[r²SCAN] ilmenite-type ZnTiO3 (space group R-3), +2.25% uniaxial strain along [0001], other dimensions held (remark: without LO-TO splitting): maximum zone-center phonon frequency (no LO-TO splitting) = 693 cm^-1
[GGA-PBEsol] BaIr2BP (space group I4mm) (remark: without LO-TO splitting): maximum zone-center phonon frequency (no LO-TO splitting) = 509 cm^-1
[r²SCAN] LuYKF7 (space group Amm2) (remark: without LO-TO splitting): maximum zone-center phonon frequency (no LO-TO splitting) = 527 cm^-1
[r2SCAN+rVV10] Mo3WS6Te2 (space group P3m1) (remark: without LO-TO splitting): maximum zone-center phonon frequency (no LO-TO splitting) = 459 cm^-1
[r2SCAN+rVV10] WZrSe2Te2 (space group P3m1) (remark: without LO-TO splitting): maximum zone-center phonon frequency (no LO-TO splitting) = 270 cm^-1
[MACE-MPA-0 (machine-learned potential)] AgW4 (space group I4/mmm) (remark: without LO-TO splitting): maximum zone-center phonon frequency (no LO-TO splitting) = 159 cm^-1
[r²SCAN] NiCaBa (space group P21/m), uniaxially strained by -2% along [100] (remark: without LO-TO splitting): maximum zone-center phonon frequency (no LO-TO splitting) = 181 cm^-1
[MACE-MPA-0 (machine-learned potential)] fluorite-type platinum dialuminide (remark: without LO-TO splitting): maximum zone-center phonon frequency (no LO-TO splitting) = 283 cm^-1